Calculated properties

At the DFT (r2SCAN) level, V2CrNi6 in C2/m shows a magnitude of e²qQ/h at the Cr site of 13.4 MHz and a highest Cr NQR frequency of 6.71 MHz.
At the r2SCAN+rVV10 shifted to the HSE06 gap level, PtC4O2N2H10Cl2 in P-1 shows a refractive index n for 589 nm light polarised nearly normal to the b–c plane of 1.72, a principal refractive index at 589 nm (axis inclined 28° to c) of 1.82 and an index of refraction at 589 nm along a principal axis tilted 15° from b of 1.94.
According to DFT (r2SCAN), Ta3Nb2In in C2/m has an interband imaginary permittivity ε″ at 3 eV of 17 and an interband imaginary permittivity ε″ at 5 eV of 14.
According to DFT (r2SCAN), Ga4Bi in Imma has a g(EF) of 0.35 per eV per atom.